Simulation summary

| compound | case | functional | remark | result |
|---|---|---|---|---|
| lutetium-doped wurtzite Al0.67Sc0.33N (8.33% of cation sites) | stress-free, single Al28Sc16Lu4N48 special quasirandom structure, collective polarization reversal through the hexagonal-BN-like intermediate | r²SCAN+rVV10 | this method missed its lab check; real films switch at far lower fields | intrinsic switching field from the maximum slope of the energy path, forward 11.2 MV/cm; intrinsic coercive field for backward switching, from the steepest slope of the energy path 10.8 MV/cm |
| free pair of neutral argon and zirconium atoms | lowest electronic state found, relative to the separated-atom limit | scalar-relativistic r²SCAN | not checked against measurements; r2SCAN's free Zr atom has a configuration that isn't the lowest in CCSD(T) | potential energy of interaction with the atoms 2.8 Å apart 0.066 eV; potential energy of interaction with the atoms 3 Å apart 0.009 eV |
| InGaZnO4 in the amorphous state | O atom (bonded to 3 In; 3.17 Å from the defect) at an O vacancy (charge +2; the missing O was bonded to 3 In and 1 Zn; nearest metals In at 2.1 Å, Zn at 2.2 Å, In at 2.4 Å, In at 2.9 Å and Ga at 3.0 Å) | r²SCAN | not checked against measurements; a learned potential made the glass; without the cell's charged background, about 0.2 eV higher per unit of positive charge; with the core hole its sign may differ | O 1s binding energy shift in the initial-state approximation, relative to the O mean in the pristine film -0.22 eV; O 1s binding energy shift without final-state effects, relative to the same atom in the absence of the defect -0.12 eV |
| the gas-phase reaction [Y(NH2)3]2 → 2 Y(NH2)3 | - | CCSD(T)//PBE0-D3(BJ) | not checked against measurements | enthalpy of dissociation at 298 K 292.2 kJ/mol |